With r2SCAN+rVV10, we obtain for trigonal SnTe2 (tin ditelluride) in P-3m1, #164 a net spin moment of 0.00 μB per atom.
With PBEsol, we obtain for CoAuO2 in R-3m a net spin moment of 0.00 μB per atom.
Calculations on rhombohedral ZnAl4As4Se in R3m, #160 with r2SCAN yield a net spin moment of 0.00 μB per atom.
Calculations on rhombohedral Na5Cr3O6 in R-3m, #166 with r2SCAN yield a net spin moment of 0.00 μB per atom.
Calculations on trigonal Ti3Al7C2 in P-3m1, #164 with r2SCAN yield a net spin moment of 0.00 μB per atom.
Calculations on VB2O4 in Pbcn with r2SCAN+U yield a net spin moment of 0.00 μB per atom.
Calculations on monoclinic Hf2TiN2 in C2/m, #12 with r2SCAN yield a net spin moment of 0.00 μB per atom.
Calculations on cubic W4Re3Ir in Im-3m, #229 with r2SCANh yield a net spin moment of 0.28 μB per atom.
Calculations on SmAuBi2 in P4/nmm with PBEsol (remark: 4f moments left out) yield a net spin moment of 0.00 μB per atom.
Calculations on TiGe7O16 in Cmmm with HSE06 yield a net spin moment of 0.00 μB per atom.
With HSE06+D3, we obtain for rhombohedral AuSiAs in R-3, #148 a net spin moment of 0.00 μB per atom.
With optB86b-vdW, we obtain for hexagonal TiAg2 in P6/mmm, #191 a net spin moment of 0.00 μB per atom.